First-principles data

Within PBEsol on r2SCAN+rVV10 geometries, a freestanding 10-cation-layer (010) slab cleaved from bulk C2/m β-Ga2O3 (indices referred to a 12.2 × 3.0 × 5.8 Å cell, 3 O adsorbed as peroxide per 69 Å² surface cell on each side) (remark: not checked against measurements) is found to have a γ_surf (mean of both faces, relative to the crystal and free O2 at 0 K) of 1.7 J/m², an E_rel (ref. bulk β C2/m + free O2, T = 0 K) of 357.6 meV per cation, an energy change on O2 uptake by the bare film to form peroxide, per oxygen atom added (negative if favored) of 0.426 eV and a magnitude of the vacuum-level offset between the two faces of 0.00 eV.